Computed values

DFT-r2SCAN run on an interstitial O2 molecule in amorphous In-Ga-Zn oxide (In:Ga:Zn = 4:1:1) (remark: a learned potential made the glass; not checked against measurements; it may sooner change its charge at most sites; a lower hop is often missed; one hop doesn't show how mobile it is; the sites that gave a value needn't be typical) finished: site-to-site standard deviation of the lowest activation energy for a single O2 hop (sites beside voids, charge 0) = 0.88 eV
transition-state theory on r2SCAN+rVV10 run on AlN(10-10) surface terminated by one NH2 per top-layer Al and one H per top-layer N, reaction N-AlMe2* + NH2 → N-AlMe(NH2)* + Me (ligand's substitution by a radical; following N-H* + AlMe3 → N-AlMe2* + CH4; the grafted Al is bonded to one N and one NH2 of the surface), cell cross-section 0.93 nm² parallel to the surface (remark: not checked against measurements) finished: log k (base 10, s⁻¹) referenced to the adsorbed state, T = 300 °C = 3.6, log k (base 10, s⁻¹) referenced to the adsorbed state, T = 400 °C = 4.9
DD-r2SCAN run on sapphire (alumina), H_i-Hf_Al, spin magnetic moments of 0 and 1 μB in charge states +2 and +1, respectively, metastable in charge state +1 (remark: one charge is never the lowest (negative U); the pair isn't bound at some charges) finished: (2+/+) CTL above the VBM = 7.67 eV, (2+/+) CTL below the CBM = 2.47 eV
ωB97M-V/SMD//B3LYP-D4 run on rupture of the Si–N bond of Si(CH3)(NH2)2-NHSiH3 (a molecular model of SiCN) in water on attack by HO2⁻ (whose O–O linkage stays intact), explicit solvation by 3 further H2O, 1 mol dm⁻³ etchant, by an associative mechanism (remark: this method missed its lab check) finished: electronic energy change from the isolated reactants to the product complex = -86.2 kJ mol⁻¹
PBE0-D3(BJ)//ωB97X-D3(BJ) run on gas-phase dissociation CrO2H(NMe2) → CrO2H + NMe2 (remark: not checked against measurements; the double hybrid and the other functionals disagree) finished: energy required to break the bond at T = 0 K = 3.13 eV
DFT-r2SCAN run on amorphous In-Ga-Zn oxide (In:Ga:Zn = 1:1:4), O atom (of a hydroxyl; neighbours Zn at 2.04 Å (which has 4 O), Zn at 2.16 Å (6 O), Zn at 2.19 Å (4 O); H at 0.964 Å; 0.96 Å from the defect) at interstitial H (charge -1; as a hydroxyl; nearest metals Zn at 2.5 Å, Zn at 2.7 Å, Zn at 2.8 Å, Zn at 2.8 Å and Ga at 3.0 Å) (remark: such values missed their lab check; a learned potential made the glass; metals trap two of the electrons, and in HSE06 such forms are almost never as stable as charge +1) finished: ¹⁷O quadrupole coupling constant (C_Q) = -7.74 MHz, asymmetry parameter η of the electric field gradient tensor = 0.45
r2SCAN on r2SCAN+rVV10 geometries run on Si0.5Ge0.5(100)-(2×1) with the dangling bond of every dimer atom saturated by one Cl, Cl atom (in CH3AlCl; bonded to Al) of reacted AlMe2Cl (split into CH3AlCl2 (with Cl from the slab, on Cl) and CH3 (on Si)), coverage 0.82 × 10¹⁴ cm⁻² (remark: one random arrangement of the alloy; other products may be lower) finished: initial-state Bader charge of Cl (no core hole) = -0.81 e, q_Bader(Cl) with the core hole (hole charge included) = 0.02 e, extra electrons in the adsorbate's Bader volumes with the core hole relative to the ground state (overestimate of charge transfer) = 0.17
B3LYP-D4/C-PCM run on the first transition state in the aqueous cleavage of the Ga-O bond of Ga(OH)2(H2O)-OGa(OH)2(H2O) (a cluster model of Ga2O3) by two HF, 3 further explicit waters, etchant at 1 mol/L, its parts already together, a path on which the metal first binds the new group; at this point: Ga-F forms finished: attack angle relative to the bond to the leaving group = 79 °
LAK on r2SCAN geometries run on InGaZnO4 in the amorphous state, O vacancy holding one H (charge 0; as H on metal; the missing O was bonded to 1 In, 1 Ga and 2 Zn; nearest metals Zn at 2.0 Å, Zn at 2.0 Å, Ga at 2.5 Å, In at 2.6 Å and Ga at 3.3 Å) (remark: not checked against measurements; a learned potential made the glass; this form is never the stable one in HSE06) finished: root-mean-square width of the entire electron spin resonance spectrum arising from indium, gallium and hydrogen hyperfine interactions = 327.6 mT, rms width of the whole ESR spectrum from In, Ga and H hyperfine coupling with the dominant nucleus omitted = 17.8 mT, spin-density participation ratio normalised to a cell of about 170 atoms = 0.046
r2SCAN+rVV10 run on clean Rh(111) surface, band of the symmetric N-C stretch of CH3 bonded to N (one mode per cell) at the reacting site after the step SiMe3(NMe2) → SiMe3* + NMe2*, cell covering 1.0 square nanometres (remark: the product may have lower forms) finished: mean internuclear distance r of the bonds taking part in the stretch = 1.466 Å, bond-projected interatomic force constant in Cartesian coordinates = 17.8 eV/Å²
DD-RSH-CAM + a hydrogenic model with r2SCAN's band mass run on rock-salt PbSe (space group Fm-3m), Na on Pb's site (remark: spin-orbit coupling matters here, and is left out; this method missed its lab check) finished: (0/-) CTL above the VBM = 0.00 eV, (0/-) CTL below the CBM = 0.54 eV
r2SCAN ΔSCF on r2SCAN+rVV10 geometries run on fluorinated m-HfO2(-111) at a coverage of 18.3 F atoms nm⁻², C atom (bonded to 3 H, and to Hf of the surface) of intact adsorbed AlMe3, coverage 0.76 × 10¹⁴ cm⁻² (remark: not checked against measurements; the surface is metastable, as it has a lower form; partly dissociated, with a bond stretched by over 18%; at best metastable, as a reacted form is lower; a bond of the surface opens) finished: C 1s XPS chemical shift vs. gas-phase Al(CH3)3 (its C bonded to 3 H and Al) = 0.69 eV, initial-state component of the C 1s chemical shift with respect to C with one Al and 3 H neighbours in trimethylaluminium vapour = 2.30 eV, C 1s CLS final-state contribution (ref. C bonded to 3 H and Al, gaseous TMA) = -1.61 eV
CCSD(T)//ωB97X-D3(BJ) run on gas-phase dissociative electron attachment e⁻ + BCl2(StBu) → BCl(StBu) + Cl⁻ (remark: not checked against measurements) finished: 0 K thermochemical threshold energy = 1.38 eV
ωB97M-V/SMD//B3LYP-D4 run on third transition state in the aqueous cleavage of the Si-C bond of SiF3-CH2SiH3 (a cluster model of SiC or SiCO) by NH2O⁻, 3 further explicit waters, etchant at 1 mol/L, associative path; at this point: 3 H transfers finished: Si(central)–C(leaving) Wiberg index = 0.66, IAO net charge q(Si) of the central atom = 1.83 e, IAO charge on the leaving C = -1.11 e
r2SCAN on r2SCAN+rVV10 geometries run on BPSG dielectric containing three boron and two phosphorus atoms per 14 silicon atoms (represented by Si28B6P4O75), reaction P=O + HCl → P(Cl)-OH of one molecule with one P=O bond, averaged over 3 representative bonds (remark: the same calculation in r2SCAN+rVV10 missed its lab check on reaction energies; the glass is a bond-switching model; many such bonds gave no path; at some sites it includes a lasting rearrangement of the glass) finished: ΔE_rxn (vs. free molecule + empty glass, negative = favourable) = 1.03 eV
ωB97M-V//ωB97X-D3(BJ) run on the gas-phase protolysis Nb(OH)F4 + H2O → Nb(OH)2F3 + HF (remark: this method missed its lab check on activation energies; the saddle lies below the separated products) finished: 298 K activation enthalpy for the singlet channel measured from the separated-reactant asymptote = 3.9 kJ mol⁻¹
r2SCAN with a full core hole run on amorphous indium gallium oxide with an atomic In:Ga ratio of 1:2, O atom (of a hydroxyl; neighbours Ga at 1.90 Å (which has 4 O), Ga at 1.95 Å (5 O); H at 1.002 Å; 1.0 Å from the defect) at interstitial H (charge +1; as a hydroxyl; nearest metals Ga at 2.2 Å, Ga at 2.4 Å, Ga at 2.5 Å, In at 2.9 Å and Ga at 3.3 Å) (remark: such values missed their lab check; a learned potential made the glass) finished: O K-edge XAS onset shift vs. the same atom in the defect-free structure = 1.38 eV, defect-induced shift of the same atom's O K-edge absorption centroid = 0.67 eV
RPBE//rev-vdW-DF2 run on reaction AlH2(Cp)* → AlH(Cp)* + H* on Al-terminated Ni2Al3(10-11) (remark: the top lies below the separated reactants or products) finished: energy of the activated complex relative to the reactant in the gas phase = -1.22 eV
r2SCAN ΔSCF on r2SCAN+rVV10 geometries run on α-cristobalite SiO2(101) surface with 4.9 single silanol groups per nm², Cu atom (in C5H7CuO2; bonded to 2 O, and to O of the surface) of the adsorbed product of the step O-H* + Cu(acac)2 → O-Cu(acac)* + Hacac, coverage 0.61 × 10¹⁴ cm⁻² (remark: not checked against measurements; the product may have lower forms; less sure, as electrons probably drifted into a level that the hole pulls down; about the mean of a spin-split line; less sure for a transition metal in a compound) finished: core-level Cu 2p3/2 binding-energy shift (relative to Cu bonded to 2 O and 2 C in gaseous Cu(hfac)(vtms)) = -0.30 eV, final-state (screening) part of the Cu 2p3/2 shift (relative to Cu bonded to 2 O and 2 C in gaseous Cu(hfac)(vtms)) = -1.72 eV
r2SCAN+rVV10 run on OH on TiN(111) covered by a full layer of F at the positions the next N atoms would take, associative (non-dissociative) adsorption at 1.08 nm⁻² (remark: not checked against measurements; an idealized termination; at best metastable, as a reacted form is lower in r2SCAN+rVV10; a bond of the surface opens) finished: Ead (negative values indicate attraction to the surface) = -3.42 eV
HSE06 on r2SCAN+rVV10 geometries run on rock-salt GaN co-doped with 37.5 at.% Mg and 12.5 at.% W (cation basis), relaxed lattice parameters and positions (zero stress), one Ga24Mg18W6N48 SQS, no configurational averaging (remark: the same calculation in r2SCAN+rVV10 missed its lab check) finished: total energy relative to the wurtzite structure = 221.7 meV per formula unit
RPBE//r2SCAN+rVV10 run on bare bixbyite Y2O3(111) surface, reaction Y(CF3COO)* + CF3COOH(g) → Y(CF3COO)2* + H* (on O) at a top Y atom (originally bonded to 5 O), simulation cell with a 1.94 nm² cross-section parallel to the surface (remark: not checked against measurements; a state may be metastable) finished: reaction energy for uptake of the ligand = -0.82 eV
PBEsol on HSE06 geometries run on B4 zinc oxide, Mo_Zn, charge +2, spin 1, about C3v symmetry, nucleus: Zn with 4 O at 1.96 to 2.03 Å, 3.45 Å from the atom with the most spin, mean of 3 alike (remark: the isotropic part lacks core polarization) finished: ⁶⁷Zn Fermi contact parameter a = 8.67 MHz, ⁶⁷Zn anisotropic hyperfine constant b (A∥ = a + 2b) = 0.31 MHz
PBE0-D3(BJ)//ωB97X-D3(BJ) run on product-side complex of the vapor-phase ligand exchange PtCl2(CO)2 + Al(N(CH3)2)3 → Pt(N(CH3)2)Cl(CO)2 + Al(N(CH3)2)2Cl, multiplicity: singlet (remark: not checked against measurements) finished: ΔH_298 with respect to the isolated reactants = -154.6 kJ mol⁻¹
harmonic transition-state theory on r2SCAN+rVV10//rev-vdW-DF2 run on conversion of Si3H8* and I* into SiH3SiH2SiH2* and HI* over the silicon-terminated (10-11) facet of hexagonal MoSi2 (remark: the same calculation in rev-vdW-DF2 missed its lab check on barriers; the surface itself rearranges; the barrier may be too low, as DFT didn't follow the whole path) finished: lg(kf/s⁻¹) at 200 °C, site-normalised, unit coverages = -1.7, lg(kf/s⁻¹) at 300 °C, site-normalised, unit coverages = 0.6, lg(kf/s⁻¹) at 400 °C, site-normalised, unit coverages = 2.2
rev-vdW-DF2 run on the reaction ScCp3* → ScCp2* + (Cp)* on Al/Sc-terminated Al3Sc(111) precovered with 6.9 CH3 per nm², 2.03 nm² cell (remark: this method missed its lab check on clean surfaces' barriers; the surface itself rearranges; the layer rearranges into a higher form than its reference, and a lower one may exist; any barrier to entering the layer is left out; only an estimate, as no saddle converged) finished: energy of the activated complex relative to the reactant in the gas phase = 0.14 eV
r2SCAN+rVV10 run on Si(100)-2×1 with the dangling bond of every dimer atom saturated by one H, etch step (*Si)2(*SiH)SiH + F2(g) → (*Si)(*SiH)SiHF + *SiF (F2 breaking the Si-Si back bond; doped with P; P in place of a subsurface Si, two bonds from the site), computational cell spanning 1.18 nm² in the surface plane (remark: a state is metallic, and so sensitive to the k-mesh; for very heavy doping, and the dopant's effect is uncertain by about 0.1 eV) finished: ZPE correction to the reaction energy (separated reactants → product) = 0.08 eV
RPBE//rev-vdW-DF2 run on W(CH3)(CH)(ads) → W(CH3)(ads) + CH(ads) on W(110) (remark: this method puts whole depositions too far uphill) finished: energy of reaction with all species adsorbed separately = -0.18 eV
harmonic transition-state theory on r2SCAN+rVV10//rev-vdW-DF2 run on the reaction SiH3CH3* → SiH2CH3* + H* on Si-terminated IrSi(011) (axes b < a < c) precovered with 8.9 CH3 per nm², 1.57 nm² cell (remark: the same calculation in rev-vdW-DF2 missed its lab check on clean surfaces' barriers; the layer rearranges into a lower form than its reference; the layer has a lower arrangement that the search missed; counts from the reactant's rearranged layer; the top may be too high, as its layer is in a higher form than the reactant's) finished: log10 of the forward rate constant in s⁻¹ at 200 °C = -9.8, log10 of the forward rate constant in s⁻¹ at 300 °C = -6.2, log10 of the forward rate constant in s⁻¹ at 400 °C = -3.6
PBEsol on HSE06 geometries run on HfZrO4 (HZO) (space group Pc), Pt_Hf, polar orthorhombic phase, Hf and Zr in alternate (001) planes, charge +1, spin 1/2, about C1 symmetry, nucleus: O with 2 Hf at 2.01 to 2.18 Å and 1 Zr at 2.16 Å, 2.76 Å from the atom with the most spin finished: isotropic hyperfine parameter a for ¹⁷O = -1.95 MHz, anisotropic ¹⁷O hyperfine coupling constant b (A∥ = a + 2b) = -3.36 MHz, e²qQ/h for ¹⁷O = 1.29 MHz, net unpaired spin inside the atomic Voronoi polyhedron = 0.020 electrons
DFT-r2SCAN run on V2AlC (vanadium aluminum carbide) (space group P6_3/mmc), bound B–vacancy pair, with the vacancy on the C site,, boron with 6 V in its first coordination shell finished: closest B-V contact = 2.05 Å, off-centre distance of boron from the closest ideal carbon site (vacated) = 0.00 Å
B3LYP-D4/C-PCM run on intermediate (local minimum) of Ge-Si bond breaking in GeH(SiH3)2-SiH3 (SiGe cluster model) by HF and H3O⁺ in water, 3 further explicit waters, etchant at 1 mol/L, its parts already together, dissociative path; at this point: with the bond broken and nothing in its place finished: Ge–Si distance to the leaving group = 3.057 Å